compound & system & functional & remark & solute binding energy relative to a substitutional site in bulk Mo, negative if bound [eV] \\
\hline
bcc Mo Σ3 (111)[1-10] symmetric tilt grain boundary containing Si solute & minimum-energy interstitial configuration, one solute per 0.69 nm² & r²SCAN & this method missed its lab check & -0.72 \\